Calculated properties

DFT-PBEsol run on wurtzite-stannite Cu₂CdSiS₄, Hf(Cu) defect, 1 in 8 finished: substitution energy = 1.67 eV
DFT-PBEsol run on Ag-Cu-Sn compound AgCu₄Sn [F-43m], Cd(Sn) defect, 1 in 4 finished: substitution energy = 0.30 eV
r²SCAN+rVV10 run on HfZr₃Ta₂N₆ (hafnium zirconium tantalum nitride) [Cm], Cl(N) defect (next to 2 Hf, 2 Ta and 2 Zr), 1 in 18 (remark: doubtful: it includes the strain energy of another functional's geometry) finished: substitution energy = 4.88 eV
MACE-MPA-0 (machine-learned potential) run on Cs₂GeAs₂ [Ibam], S(As) defect, 1 in 12 finished: substitution energy = -0.91 eV
rev-vdW-DF2 run on HfGeN₂O [Cm], Sb(N) defect (next to 2 Ge and 1 Hf), 1 in 14 (remark: doubtful: it includes the strain energy of another functional's geometry) finished: substitution energy = 1.41 eV
DFT-PBEsol run on NbAu2 [P6/mmm], Mg substituting for Au, 1 in 18 finished: substitution energy = 0.12 eV
PET-OMat-S (machine-learned potential) run on L12 NbIr₃, Hf(Ir) defect, 1 in 24 finished: substitution energy = 0.36 eV
DFT-PBEsol run on IrBi₃O₇ (iridium bismuth oxide) [Cmcm], S(O) defect (site 2 of 4), 1 in 28 finished: substitution energy = 2.02 eV
BEEF-vdW run on Zn2In2S5 [R3m], P substituting for S (next to 1 Zn), 1 in 20 (remark: doubtful: it includes the strain energy of another functional's geometry) finished: substitution energy = 2.03 eV
WC run on zinc-blende ZnO, Co(Zn) defect, 1 in 16 (remark: doubtful: it includes the strain energy of another functional's geometry) finished: substitution energy = 2.02 eV
DFT-PBEsol run on MgRhSb (magnesium rhodium antimonide) [F-43m], Sn(Mg) defect, 1 in 8 finished: substitution energy = 0.15 eV
r²SCAN+rVV10 run on TaMoS3Te [P2/m], In substituting for Mo, 1 in 4 finished: substitution energy = 3.07 eV